DFT results

In₄GaAs₂Sb₃ (R3m, rhombohedral)
functional: PET-OMat-S (machine-learned potential)
lowest optical phonon at the zone centre (negative if imaginary): 24.96 cm⁻¹
mean lattice thermal conductivity at 300 K: 7.411 W/(m K)
lattice thermal conductivity across the c axis at 300 K: 7.974 W/(m K)
mean lattice thermal conductivity at 300 K with a single isotope of each element: 7.440 W/(m K)